formula & case & theory & remark & binding energy E$_b$ of the fluorine 1s level with respect to the Fermi energy after calibration to one experimental line [eV] \\
\hline
bare Ru(0001) & F atom (in F3W; bonded to W, and to Ru of the surface; one of 2 alike) of the adsorbed product of the step WF4* → WF3* + F* (earlier: WF6 dissociates at its bond to F, then the fragment gives F to the face), coverage 0.99 per nm² & RPBE ΔSCF on r2SCAN+rVV10 geometries & its lab check passed, but had no case like this; the product may have lower forms & 684.11 \\